Task: estimate the r²SCAN+SOC result for OsSbTe (P2$_1$/c) (remark: The undoped crystal's own electrons and holes change the coefficient by 10 μV/K or more up to 10¹⁹ per cm³ at 900 K, and the second set's often at heavier doping and lower temperature too. Those values hang on the gap, and on giving electrons and holes the same relaxation time. r2SCAN usually makes a gap too narrow. HSE06 gives these bands a gap of 1.34 eV).
Answer: undoped conductivity over relaxation time (600 K) 0.0011 ×10¹⁸ per Ω m s and undoped conductivity over relaxation time (900 K) 0.037 ×10¹⁸ per Ω m s

Task: estimate the r²SCAN result for CaLa2PtO6 (P21/c) (at 600 K).
Answer: lattice thermal conductivity (a) 1.9 W/(m K), lattice thermal conductivity (b) 1.8 W/(m K) and lattice thermal conductivity (c) 1.9 W/(m K)

Task: estimate the r²SCAN result for CuY$_2$KS$_4$ (Cmcm).
Answer: electron Frohlich coupling 1.86, electron polaron binding 65 meV, electron polaron mass 1.1 m_e, hole Frohlich coupling 2.05, hole polaron binding 73 meV and hole polaron mass 1.4 m_e

Task: estimate the r²SCAN result for PtLaO$_3$ (Pbcm).
Answer: energy above hull 54 meV/atom, cohesive energy 5.81 eV/atom, density 8.47 g/cm³ and formation energy with spin-orbit coupling -2.198 eV/atom

Q: What does r²SCAN give for VCsP$_2$S$_7$ (C2) (at 300 K)?
A: The median speed (heat carriers along the worst direction) is 0.99 km/s and the median lifetime (heat carriers along the worst direction) is 3.3 ps.

Q: What does r²SCAN+U and HSE06 give for GaScNiO$_4$ (Imma)?
A: The strongest infrared line is 386 cm-1, the strongest infrared line's intensity is 1311 km/mol, the total infrared intensity is 5278 km/mol and the highest polar longitudinal frequency is 733 cm-1.

Q: What does r²SCAN+rVV10 give for ZnIn2Te2Se2 (C2) (remark: without LO-TO splitting)?
A: The top optical phonon is 201 cm-1.

Q: What does r²SCAN+rVV10 give for CrMnRb$_2$S$_4$ (Fddd) (at 300 K)?
A: The lattice thermal conductivity (a) is 1.8 W/(m K), the lattice thermal conductivity (b) is 0.60 W/(m K) and the lattice thermal conductivity (c) is 0.46 W/(m K).

Q: What does r²SCAN give for GdCuS2 (P21/c)?
A: The mean phonon frequency (Gd) is 104 cm-1, the mean phonon frequency (Cu) is 117 cm-1 and the mean phonon frequency (S) is 244 cm-1.

Q: What does HSE06 give for PdAgF$_3$ (P2$_1$/m)?
A: The electronic permittivity is 3.53, the refractive index is 1.88, the birefringence is 0.148, the reflectance below the gap is 0.093 and the electronic polarisability is 7.69 Å³ per formula unit.

Q: What does r²SCAN give for ordered Mg$_{0.75}$Zn$_{0.25}$O (P4/mmm)?
A: The band gap's slope at 300 K (by thermal expansion) is -0.21 meV/K, the band gap's zero point shift (by thermal expansion) is -64 meV and the band gap's shift at 300 K (by thermal expansion) is -98 meV.

Q: What does HSE06+SOC give for CB electrons in strontium titanate (R-3c)?
A: The highest power factor over relaxation time (300 K) is 24 ×10¹⁰ W/(m K² s), the highest power factor over relaxation time (600 K) is 67 ×10¹⁰ W/(m K² s) and the highest power factor over relaxation time (900 K) is 110 ×10¹⁰ W/(m K² s).

Task: estimate the HSE06+SOC result for p-type transport in PtZnLa$_2$O$_6$ (P2$_1$/c).
Answer: Seebeck coefficient at 300 K (doping 1e+18 per cm³) 586 μV/K, Seebeck coefficient at 300 K (doping 1e+19 per cm³) 389 μV/K, Seebeck coefficient at 300 K (doping 1e+20 per cm³) 201 μV/K and Seebeck coefficient at 300 K (doping 1e+21 per cm³) 66 μV/K

Task: estimate the HSE06+SOC result for Sr$_4$AsNTe (Cmcm).
Answer: undoped conductivity over relaxation time (600 K) 6.4e-05 ×10¹⁸ per Ω m s and undoped conductivity over relaxation time (900 K) 0.0048 ×10¹⁸ per Ω m s

Task: estimate the r²SCAN result for cadmium indium sulfide (Fd-3m) (at 600 K).
Answer: frequency below which heat is carried in 100 nm grains (50%) 43 cm-1 and frequency below which heat is carried in 100 nm grains (90%) 128 cm-1

Task: estimate the r²SCAN result for HoKS$_2$ (R-3m).
Answer: Frohlich mass (hole) 0.81 m_e and Frohlich mass (electron) 0.60 m_e